Simulation summary

Formula; Case; Method; Remark; Electric quadrupole coupling constant C_Q of the O-17 nucleus [MHz]
amorphous InGaZnO4 (cooled at 3 K/ps); "O atom (bonded to 2 In, 1 Ga and 1 Zn; 2.85 Å from the defect) at an O vacancy holding two H (charge 0; as two H on metals; the missing O was bonded to 2 In and 1 Ga; nearest metals Ga at 1.9 Å, In at 2.0 Å, In at 2.5 Å, Zn at 3.1 Å and Ga at 3.4 Å)"; LAK on r²SCAN geometries; "such values missed their lab check; a learned potential made the glass"; 4.05